{"compound": "beta-Si3N4", "system": "P-on-Si substitution, M_tot = 0 μ_B at q = -1, M_tot = 1 μ_B at q = -2", "method": "HISS", "remark": "it has rearranged away from the named sites; one charge is never the lowest (negative U); from an extrapolated curve; such barriers missed their lab check, and real ones can be far lower", "classical thermal barrier for electron capture from the 1D configuration-coordinate model, starting charge state -1 [eV]": 0.24, "ΔE_b for e⁻ capture (Marcus), initial charge state -1 [eV]": 0.21, "Marcus-theory energy barrier to hole capture, initial charge -2 [eV]": 1.69}
{"compound": "gas-phase reaction Al(CH3CH(CH2)CH3)2(EtCp) → Al(CH3CH(CH2)CH3)2 + EtCp", "method": "ωB97M-V//PBE0-D3(BJ)", "remark": "not checked against measurements", "reaction enthalpy at 298 K [kJ mol⁻¹]": 349.5}